PBE0@PBE predicts that rock salt zinc oxide (ε_[110] = +1%, uniaxial) has a computed band gap of 3.37 eV. In experiments on unstrained ZnO (wurtzite, P63mc), the band gap is 3.37 eV (bulk).
PET-OMat-S (machine-learned potential) predicts that rhombohedral copper chromium disulfide (CuCrS2) (space group R3m, no. 160) (+1% equibiaxial strain in (0001)) has an E(ε) − E(0) of 1.551 meV/atom and an average in-plane stress (σ_xx + σ_yy)/2 (tensile > 0) of 1.479 GPa.
MEAM (force field) gives hexagonal Co-Fe compound CoFe (space group P-6m2, no. 187) (-1% equibiaxial strain in (0001)) an E(ε) − E(0) of 2.495 meV/atom and an average in-plane stress (σ_xx + σ_yy)/2 (tensile > 0) of -3.579 GPa.
PBE gives rhombohedral ZrSn3S8 (zirconium tin sulfide) (space group R-3m, no. 166) (remark: doubtful: it includes the strain energy of another functional's geometry) a heat of formation of -0.54 eV atom⁻¹.